{"formula": "AlSb", "sg": "F-43m", "case": "Co on Al's site, charge -1, 3 unpaired electrons", "xc": "DFT-PBEsol", "remark": "its small supercell probably lowers the symmetry", "minimum principal value of the onsite force-constant tensor Φii of the cobalt atom [eV/Å²]": 8.8, "on-site IFC of Co (intermediate axis) [eV/Å²]": 8.8, "Co self-force constant along the stiffest principal axis [eV/Å²]": 8.9}
{"formula": "alpha-Al₂O₃", "case": "cobalt interstitial defect, q = +1, 2 unpaired spins", "xc": "DFT-r2SCAN", "minimum principal value of the onsite force-constant tensor Φii of the cobalt atom [eV/Å²]": 16.6, "on-site IFC of Co (intermediate axis) [eV/Å²]": 16.6, "Co self-force constant along the stiffest principal axis [eV/Å²]": 25.4}